Calculated properties

Q: What does GGA-PBEsol give for Nb₄AsP₃ (P1, No. 1) (remark: doubtful: it includes the strain energy of another functional's geometry)?
A: The E − E(C2 ordering) is -3.231 meV atom⁻¹.

Task: estimate the GGA-PBEsol result for TaNb₃P₄ (Cc, No. 9) (Cc site ordering, fraction of unlike pairs = 38%).
Answer: E − E(C2 ordering) 0.061 meV atom⁻¹